Simulation summary

## CsPbBr2Cl (space group P4/mmm), (100)-plane biaxial strain: +0.8%
WC results
average electron effective mass: 0.20 m0

## SrNi2AuIn3 (space group Pmmn)
PBE results
atomic volume: 21.4 Å^3/atom

## MgNiO2 (space group R-3m)
PW91 results
remark: doubtful
direction-averaged hole mass mh (harmonic mean): 4.472 m0

## zinc silicon nitride (space group P3m1), uniaxially strained by -1% along [0001]
PBEsol results
strain-induced change in total energy: 1.244 meV atom⁻¹
uniaxial stress (+ tensile, − compressive): -3.693 GPa

## Pt3NiGe2Si2 (space group Pm), -2.4% uniaxial strain along [001]
vdW-DF-cx results
density of states within about 0.4 eV of the Fermi energy: 0.276 states/eV per atom

## Hg4S2SeTe (space group P3m1)
r²SCAN results
atomic volume: 29.3 Å^3/atom

## wurtzite zinc sulfide (space group P63mc)
PBE0@PBE results
calculated band-gap energy: 3.96 eV
measured: band gap = 3.91 eV (2H, 2 K, gap at Gamma)

## ordered Cd0.5Hg0.5S0.75Te0.25 (space group P3m1)
PET-OMat-S (machine-learned potential) results
B0: 44 GPa

## PtPdNi2 (space group C2/m), uniaxially strained by +2% along [100]
SevenNet-l3i5 (machine-learned potential) results
strain-induced change in total energy: 3.522 meV atom⁻¹
uniaxial stress (+ tensile, − compressive): 4.125 GPa

## Sn2Re2S7Se (space group P3m1), +2% biaxial strain in the (0001) plane
vdW-DF-C09 results
density of states within about 0.4 eV of the Fermi energy: 0.324 states/eV per atom

## silica (space group P3121), under 9 GPa pressure
HSE03 results
calculated band-gap energy: 7.83 eV
measured: SiO2 (α-quartz, P3121) at ambient pressure: band gap = 8.9 eV

## TaNb2CN2 (space group P-6m2), +3% biaxial strain in the (0001) plane
PBEsol results
density of states within about 0.2 eV of the Fermi energy: 0.433 states/eV per atom
strain-induced change in total energy: 42.67 meV atom⁻¹
average in-plane stress (tensile positive): 20.15 GPa

## AsTe (space group Fm-3m)
PBEsol results
atomic volume: 25.0 Å^3/atom

## Zr5SiN8 (space group F-43m)
HSE06@PBE results
calculated minimum vertical band gap: 2.103 eV

## Cd2SnCuO4 (space group P4mm)
PBE results
lowest optical-branch frequency at the BZ center (negative for an imaginary mode): -54.32 cm⁻¹

## MnPdNi2 (space group Pmmm), lattice fixed to that of MnFeNi2
LDA results
density of states within about 0.4 eV of the Fermi energy: 1.169 states/eV per atom
largest single-site spin moment (m_max): 2.612 Bohr magnetons